Computed values

When Mg2Si2GeO8 (C2) is calculated with GGA-PBEsol, the min. optical phonon freq. at Γ (imag. as negative) is 198.6 cm⁻¹, the ⟨ε∞⟩ is 3.276 and the mean long-wavelength refractive index is 1.810.

When A15 Nb3Rh is calculated with WC, the mean density of states in a window of roughly ±0.2 eV centred on EF is 0.792 states/eV per atom.

We ran HSE on TaV3P2 (I4mm) and found that its min. optical phonon freq. at Γ (imag. as negative) is 133.0 cm⁻¹.

We ran B3PW91 on KNaSn2Cl6 (R3) and found that its computed minimum direct band gap is 4.586 eV.

We ran optPBE-vdW on VAs (I41md) (remark: without LO-TO splitting) and found that its maximum zone-center phonon frequency (no LO-TO splitting) is 286 cm⁻¹.

When LuNbSe4 (C2/c) is calculated with GGA-PBEsol, the B0 is 70 GPa.

We ran r2SCAN+SOC on ZnGaAlSeS2Te (P1) and found that its ΔEf is -0.85 eV/atom.

When Pt5AgP (P4/mmm) is calculated with OFR2, the average volume per atom is 15.3 A^3/atom.

We ran rev-vdW-DF2 on SrIn2I4 (C2/m) (-1.6% biaxial strain in the (010) plane) and found that its energy difference ΔE with respect to the unstrained lattice is 1.395 meV/atom and its average in-plane stress (tensile positive) is -0.332 GPa.

We ran PET-OMat-S (machine-learned potential) on dimanganese nitride (P63/mmc) (under 4 GPa) (remark: without LO-TO splitting) and found that its maximum zone-center phonon frequency (no LO-TO splitting) is 574 cm⁻¹.

When lithium thiophosphate (P-43m) is calculated with GGA-PBEsol, the average volume per atom is 26.4 A^3/atom.

We ran MACE-MPA-0+D3(BJ) (machine-learned potential) on gallium tantalate (Pnc2) and found that its average volume per atom is 10.8 A^3/atom.

When TaCrC (P3m1) is calculated with r²SCAN, the ΔEf is -0.25 eV/atom.

When Ta5W2 (R-3m) is calculated with GGA-PBEsol, the c33 is 379.9 GPa, the c44 is 77.47 GPa, the Poisson's ratio (Hill) is 0.346, the longitudinal wave speed cL in a polycrystal is 4.406 km/s, the transverse wave speed cT in a polycrystalline solid is 2.140 km/s and the Debye temperature derived from elastic moduli is 278.5 K.

When LaIr3Pt2 (P6/mmm) is calculated with optB88-vdW, the mean density of states in a window of roughly ±0.2 eV centred on EF is 0.865 states/eV per atom.

We ran HSE on Ti3In (I4/mmm) (-1% uniaxial deformation along [001]) and found that its min. optical phonon freq. at Γ (imag. as negative) is 51.93 cm⁻¹.

When Cu2SnCl6 (R-3) is calculated with rVV10, the c33 is 30.18 GPa, the c44 is 5.05 GPa and the Poisson's ratio (Hill) is 0.305.

When K2CdGeSe4 (I-4) is calculated with rMS-RPBEl, the average electron effective mass is 0.38 m0.

When AgSr2LaSe4 (P2/m) is calculated with GGA-PBEsol (remark: doubtful), the ⟨ε∞⟩ is 7.030 and the mean long-wavelength refractive index is 2.651.

We ran MACE-MPA-0 (machine-learned potential) on MoIr2Cu (I4/mmm) and found that its B0 is 281 GPa.

When SiC (Imm2) is calculated with HSE, the computed band gap is 1.27 eV. When SiC (2H, P63mc) is measured, the band gap is 3.33 eV (indirect, exciton gap).

We ran r²SCAN on ZrCu3 (P63/mmc) and found that its mean density of states in a window of roughly ±0.2 eV centred on EF is 0.703 states/eV per atom.

We ran HSE on Rb2PtH4 (I4/mmm) and found that its average volume per atom is 21.3 A^3/atom.

When SrTaNO2 (P4mm) is calculated with LDA (remark: doubtful: it includes the strain energy of another functional's geometry), the ΔEf is -2.76 eV/atom.